crystal & case & method & remark & result \\
\hline
the gas-phase reaction Ru(CH2CHCH2)2(cod) → RuH(CH2CHCH2)(cod) + CH2CCH2 & cod: 1,5-cyclooctadiene & PBE0-D3(BJ) & not checked against measurements & ΔH_298K of reaction 229.3 kJ/mol; ΔS$_{rxn}$ (298 K, 1 bar) 211 J/(mol K) \\
the gas-phase abstraction SiH4 + H → SiH3 + H2 & - & r2SCAN-D4//ωB97X-D3(BJ) & - & 298 K reaction enthalpy -61.6 kJ/mol \\
gas-phase reaction AsEt3 + H2O → AsEt2(OH) + C2H6 & - & ωB97M-V//PBE0-D3(BJ) & not checked against measurements & ΔH_298K for the reaction -25.4 kJ/mol; reaction Gibbs energy, Δ$_r$G, at T = 298 K and p = 1 bar -28 kJ/mol; reaction Gibbs energy, Δ$_r$G, at T = 500 K and p = 1 bar -30 kJ/mol; reaction Gibbs energy, Δ$_r$G, at T = 700 K and p = 1 bar -32 kJ/mol \\
the gas-phase ligand exchange TaBr5 + AlH(CH3)2 → TaHBr4 + Al(CH3)2Br & - & ωB97M-V//ωB97X-D3(BJ) & not checked against measurements & 298 K reaction enthalpy -63.9 kJ/mol; ΔG$_r$ at 1 bar and 100 °C -69.3 kJ/mol; ΔG$_r$ at 1 bar and 200 °C -70.7 kJ/mol; ΔG$_r$ at 1 bar and 300 °C -72.2 kJ/mol; ΔG$_r$ at 1 bar and 400 °C -73.6 kJ/mol \\
gas-phase reaction Al(CH3)ClI → Al(CH3)Cl + I & - & optB88-vdW//PBE0-D3(BJ) & not checked against measurements & ΔH_298K of reaction 324.6 kJ/mol \\
the gas-phase ligand exchange Pt(MeCp)(CH3)3 + SiH3N(CH3)2 → Pt(N(CH3)2)(MeCp)(CH3)2 + SiH3CH3 & - & r2SCAN-D4//ωB97X-D3(BJ) & not checked against measurements & 298 K reaction enthalpy 62.5 kJ/mol \\
gas-phase reaction NH3 + SiH(NH2)3 → H2 + Si(NH2)4 & second reactant: a molecular model of a hydride on nitride; surface modeled: silicon nitride & PW6B95-D3(BJ)//ωB97X-D3(BJ) & not checked against measurements & 298 K reaction enthalpy -61.5 kJ/mol \\
the gas-phase reaction Al(CH3CH(CH3)O)(CH3)2 + Si(OCH3)(OSiH3)3 → Al(CH3O)(CH3)2 + Si(OSiH3)3(OCH(CH3)2) & second reactant: a molecular model of a methoxy group; surface modeled: silica & PBE0-D3(BJ)//ωB97X-D3(BJ) & not checked against measurements; the pair has a much lower bound form, so the molecule may stay on the site instead & 298 K reaction enthalpy -2.9 kJ/mol \\
MoF$_5$ + CH$_3$ → MoF$_4$ + CH$_3$F (abstraction, gas phase) & - & CCSD(T)//ωB97X-D3(BJ) & the same calculation in ωB97M-V missed its lab check on transition metals' reaction enthalpies & 298 K reaction enthalpy -69.4 kJ/mol \\
gas-phase reaction BiPh3 + HF → BiPh2F + C6H6 & - & r2SCAN-D4//PBE0-D3(BJ) & not checked against measurements & ΔH_298K for the reaction -74.6 kJ/mol \\
gas-phase reaction Zr(NHtBu)(NMe2)3 → Zr(NH2)(NMe2)3 + Me2C=CH2 & - & PBE0-D3(BJ) & not checked against measurements & ΔH_298K for the reaction 76.6 kJ/mol; ΔS$_{rxn}$ at 298 K and 1 bar 202 J/(mol K) \\
the gas-phase ligand exchange Ru(C2H5)Cp(CO)2 + AlH3 → RuH(C2H5)(CO)2 + AlH2Cp & - & PW6B95-D3(BJ)//ωB97X-D3(BJ) (ωB97X-V for some structures) & not checked against measurements & 298 K reaction enthalpy 91.2 kJ/mol \\
gas-phase reaction HF + Si(O)(OSiH3)2 → SiF(OH)(OSiH3)2 & second reactant: a molecular model of a silanone, which is an Si=O; surface modeled: silica & ωB97M-V//ωB97X-D3(BJ) & not checked against measurements & 298 K reaction enthalpy -338.8 kJ/mol; ΔG$_r$ at 1 bar and 100 °C -291.6 kJ/mol; ΔG$_r$ at 1 bar and 200 °C -278.7 kJ/mol; ΔG$_r$ at 1 bar and 300 °C -265.8 kJ/mol; ΔG$_r$ at 1 bar and 400 °C -252.9 kJ/mol \\
the gas-phase reaction Cu(hfac)(vtms) → Cu(vtms) + hfac & hfac: hexafluoroacetylacetonate, vtms: vinyltrimethylsilane, SiC5H12 & ωB97M(2)//PBE0-D3(BJ) & not checked against measurements & ΔH_298K of reaction 519.8 kJ/mol \\
gas-phase reaction Hf(CH3)2Cp2 → Hf(cyclo[CCHCHCHCH])(CH3)Cp + CH4 & - & ωB97M(2)//PBE0-D3(BJ) & not checked against measurements & ΔH_298K of reaction 222.1 kJ/mol \\
protonolysis reaction ScCl$_3$(g) + N$_2$H$_4$(g) → Sc(NH$_2$NH)Cl$_2$(g) + HCl(g) & - & ωB97M-V//ωB97X-D3(BJ) & this method missed its lab check on transition metals' reaction enthalpies & 298 K reaction enthalpy 20.0 kJ/mol; ΔG$_r$ at 1 bar and 100 °C 23.4 kJ/mol; ΔG$_r$ at 1 bar and 200 °C 24.1 kJ/mol; ΔG$_r$ at 1 bar and 300 °C 24.7 kJ/mol; ΔG$_r$ at 1 bar and 400 °C 25.1 kJ/mol \\
the gas-phase reaction Li(NEt2) → LiH + EtN=CHMe & - & ωB97M(2)//PBE0-D3(BJ) & not checked against measurements & ΔH_298K for the reaction 137.2 kJ/mol \\
gas-phase reaction BMe2(NHiPr) → BMe2(NH2) + propene & - & PBE0-D3(BJ) & not checked against measurements & ΔH_298K for the reaction 79.3 kJ/mol; ΔS$_{rxn}$ at 298 K and 1 bar 171 J/(mol K) \\
oxidative addition reaction Rh(acac)(g) + SiH$_2$Cl$_2$(g) → Rh(SiH$_2$Cl)(acac)Cl(g) & acac: acetylacetonate & ωB97M-V//ωB97X-D3(BJ) & this method missed its lab check on transition metals' reaction enthalpies; a ground state's spin is unsure & 298 K reaction enthalpy -139.6 kJ/mol; ΔG$_r$ at 1 bar and 100 °C -68.6 kJ/mol; ΔG$_r$ at 1 bar and 200 °C -49.0 kJ/mol; ΔG$_r$ at 1 bar and 300 °C -29.5 kJ/mol; ΔG$_r$ at 1 bar and 400 °C -10.1 kJ/mol \\
gas-phase reaction PtHMe(cod) → Pt(cod) + CH4 & cod: 1,5-cyclooctadiene & PBE0-D3(BJ) & not checked against measurements & ΔH_298K for the reaction 168.3 kJ/mol; ΔS$_{rxn}$ at 298 K and 1 bar 150 J/(mol K) \\
gas-phase reaction Ru(C2H5)Cp(CO) + Si(OOH)(OSiH3)3 → RuH(OOSi(OSiH3)3)(C2H5)Cp(CO) & second reactant: a molecular model of a hydroperoxide; surface modeled: silica & r2SCAN-D4//ωB97X-D3(BJ) & not checked against measurements; a species has a lower, rearranged form & 298 K reaction enthalpy -25.9 kJ/mol \\
gas-phase insertion reaction of SiH$_2$ with MoCl$_5$ giving Mo(SiH$_2$Cl)Cl$_4$ & - & CCSD(T)//ωB97X-D3(BJ) & the same calculation in ωB97M-V missed its lab check on transition metals' reaction enthalpies & 298 K reaction enthalpy -285.4 kJ/mol \\
gas-phase reaction MoO2Br2 + Si(OH)2(OSiH3)2 → MoO(OSi(OH)(OSiH3)2)(OH)Br2 & second reactant: a molecular model of a geminal silanol; surface modeled: silica & r2SCAN-D4//ωB97X-D3(BJ) & not checked against measurements & 298 K reaction enthalpy -34.1 kJ/mol \\
the gas-phase reaction Ta(N(CH3)2)5 → TaH(N(CH3)2)4 + CH3NCH2 & - & r2SCAN-D4//PBE0-D3(BJ) & not checked against measurements & ΔH_298K of reaction 161.7 kJ/mol \\